| Crystal | Space group | Method | Remark | Result |
|---|---|---|---|---|
| KBiF6 | P312 | PET-MAD-S 1.6 (machine-learned potential) | - | bulk modulus 12 GPa |
| BaAgSn | P4/nmm | PET-OMat-S (machine-learned potential) | without LO-TO splitting | top optical phonon 122 cm-1 |
| Y2PtCu | P4/mmm | PET-MAD-S 1.6 (machine-learned potential) | without LO-TO splitting | top optical phonon 176 cm-1 |
| NbCo2Ni | P4/mmm | PBEsol | - | bulk modulus 249 GPa |